| compound | symmetry | theory | result |
|---|---|---|---|
| LiCuUS₃ | Cmcm, #63 | r2SCAN | mh* (∥ c) 4.1 m0; a-axis hole effective mass 6.8 m0; hole effective mass along [010] 23 m0 |
| MnScN₂ | C2/m, #12 | r2SCAN | hole effective mass at 3° from the a axis 2.0 m0; hole effective mass along [010] 2.5 m0; hole mass 3° off the ab-plane normal 28 m0 |
| InSiTe | R-3m | r2SCAN+rVV10 | hole effective mass in the ab plane 1.2 m0; mh* (∥ c) 0.11 m0 |
| Na₂TcI₈ | C2/m, #12 | r2SCAN+rVV10 | hole effective mass along [010] 0.56 m0; hole effective mass at 4° from the c axis 0.78 m0; m* of holes at 4° from the normal to (100) 5.8 m0 |